DFT results

compound; case; functional; result
Sr+Ge co-substituted rocksalt AlN (cation-site fractions: 8.33% Sr, 8.33% Ge); no applied stress, one SQS realization with cell contents Al40Sr4Ge4N48; r2SCAN+rVV10; "effective coordination number of Al 5.5; mean bond length of Al 2.038 Å; effective coordination number of Ge 5.3; mean bond length of Ge 2.010 Å; effective coordination number of Sr 6.0; mean bond length of Sr 2.336 Å"
AlN (wurtzite), Sr content 25% and Sn content 25% of cation sites; no applied stress, one SQS realization with cell contents Al24Sr12Sn12N48; r2SCAN+rVV10; "effective coordination number of Al 3.8; mean bond length of Al 1.914 Å; effective coordination number of Sr 4.2; mean bond length of Sr 2.454 Å; effective coordination number of Sn 3.9; mean bond length of Sn 2.075 Å"
rock salt Al0.67Sc0.33N with Mg on 4.17% of the cation sites and Si on 4.17% of the cation sites; stress-free, one quasi-random Al28Sc16Si2Mg2N48 cell; r2SCAN+rVV10; "effective coordination number of Al 5.8; mean bond length of Al 2.066 Å; effective coordination number of Sc 5.9; mean bond length of Sc 2.163 Å; effective coordination number of Mg 5.8; mean bond length of Mg 2.159 Å"
planar-constrained hexagonal h-AlN with 8.33% of the cations replaced by Mg and 8.33% by Si; +2% biaxial strain relative to the wurtzite phase's (0001) plane, one Al40Mg4Si4N48 SQS cell; r2SCAN+rVV10; "effective coordination number of Al 4.0; mean bond length of Al 1.873 Å; effective coordination number of Mg 4.3; mean bond length of Mg 1.984 Å; effective coordination number of Si 4.0; mean bond length of Si 1.783 Å"
ZB AlN containing 16.7% indium and 16.7% yttrium (cation basis); no applied stress, one SQS realization with cell contents Al32In8Y8N48; r2SCAN+rVV10; "effective coordination number of Al 4.0; mean bond length of Al 1.914 Å; effective coordination number of Y 4.0; mean bond length of Y 2.214 Å; effective coordination number of In 4.0; mean bond length of In 2.147 Å"
planar-constrained hexagonal h-AlN with 8.33% of the cations replaced by Zn and 8.33% by Hf; +2% biaxial strain relative to the wurtzite phase's (0001) plane, one Al40Zn4Hf4N48 SQS cell; r2SCAN+rVV10; "effective coordination number of Al 3.8; mean bond length of Al 1.879 Å; effective coordination number of Zn 3.9; mean bond length of Zn 1.998 Å; effective coordination number of Hf 4.5; mean bond length of Hf 2.035 Å"
B+Gd co-substituted rocksalt AlN (cation-site fractions: 8.33% B, 8.33% Gd); no applied stress, one SQS realization with cell contents Al40B4Gd4N48; r2SCAN+rVV10; "effective coordination number of Al 5.4; mean bond length of Al 2.023 Å; effective coordination number of Gd 5.7; mean bond length of Gd 2.285 Å; effective coordination number of B 3.0; mean bond length of B 1.487 Å"
h-BN-like bulk Al0.75Sc0.25N (layers kept flat) with 2.08% cation-site Hf and 2.08% anion-site C substitution; no applied stress, one SQS realization with cell contents Al35Sc12HfCN47; r2SCAN+rVV10; "effective coordination number of Al 4.6; mean bond length of Al 1.972 Å; effective coordination number of Sc 4.9; mean bond length of Sc 2.105 Å; effective coordination number of Hf 4.7; mean bond length of Hf 2.089 Å"